Calculated properties

| crystal | system | method | result |
|---|---|---|---|
| [ZrCl(H2O)7]3+ cation in aqueous media | DD-8 geometry, singlet | ωB97M-V/SMD//B3LYP-D4 with no outer waters | IAO charge on Zr 1.76 e; Knizia IAO charge on the ligated Cl atom -0.45 e; mean IAO charge of the aqua ligands 0.24 e; partial charge on the most positive H atom from intrinsic atomic orbital analysis 0.458 e |
| [Zr(C2H3O2)(OH)4(H2O)]⁻ in aqueous solution | distorted octahedral, singlet, ligand bound by 1 carboxyl O; ligand, in any protonation state: acetate | ωB97M-V/SMD//B3LYP-D4 with no outer waters | IAO charge on Zr 1.68 e; intrinsic atomic orbital charge on the acetate ligand -0.63 e; average OH ligand charge (IAO) -0.52 e; IAO-derived charge of the aquo ligand 0.05 e; partial charge on the most positive H atom from intrinsic atomic orbital analysis 0.417 e |
| uncharged aqueous species [Zr(C5H7O2)(OH)3(H2O)] | distorted octahedral, singlet, ligand bound by 2 carbonyl O; ligand, in any protonation state: acetylacetonate | ωB97M-V/SMD//B3LYP-D4 with no outer waters | IAO charge on Zr 1.70 e; intrinsic atomic orbital charge on the acetylacetonate ligand -0.43 e; average OH ligand charge (IAO) -0.48 e; IAO-derived charge of the aquo ligand 0.16 e; partial charge on the most positive H atom from intrinsic atomic orbital analysis 0.435 e |